Simulation summary

rev-vdW-DF2 predicts that the reaction HfHCp(NH)Cl* → HfHCp(NH)* + Cl* on Hf/N-terminated HfN(100) has a Hf–Cl distance in the transition state, breaking bond of 3.39 Å, an abs(ν_imag) at the TS, rigid slab of 41 1/cm, a net Bader charge on the adsorbate in the activated complex of -1.11 e and a zero-point vibrational energy correction to the forward reaction barrier of -0.01 eV.